## amorphous form of InGaZnO₄, O atom (bonded to 2 In and 1 Zn; to 3 In and 1 Zn without the defect; 3.54 Å from the defect) at interstitial H (charge +1; as a hydroxyl; nearest metals Zn at 2.4 Å, Ga at 2.5 Å, In at 2.8 Å, In at 2.9 Å and Zn at 2.9 Å)
LAK on r²SCAN geometries results
remark: such values missed their lab check; a learned potential made the glass; includes a lasting rearrangement of the glass
¹⁷O QCC (C_Q): 1.79 MHz